Calculated properties

C₁₆H₁₂CoN₈ (space group P1̄) | HSE06 | computed least direct gap 3.39 eV
VAsO₂Br (space group P2₁/m) | r2SCAN+U | computed least direct gap 2.75 eV
AsHSe2 (space group P-1) | HSE06 | computed least direct gap 0.48 eV | computed band gap with spin-orbit coupling 0.35 eV
KAg₂YF₆ (space group R3) | HSE06 | computed least direct gap 4.28 eV | computed band gap with spin-orbit coupling 4.14 eV | computed least direct gap with spin-orbit coupling 4.16 eV
C₂H₃KN₄O₄ (space group P2₁/c) | HSE06 | computed least direct gap 3.31 eV | computed band gap with spin-orbit coupling 3.30 eV
CuZnPdF₆ (space group P3̄1c) | HSE06 | computed least direct gap 3.73 eV
Na₂Ca₃CeSe₆ (space group C2/m) | HSE06 | computed least direct gap 2.03 eV | computed band gap with spin-orbit coupling 1.70 eV | computed least direct gap with spin-orbit coupling 1.80 eV
C₈H₁₇NO₈ (space group P1̄) | r2SCAN+rVV10 | computed least direct gap 4.94 eV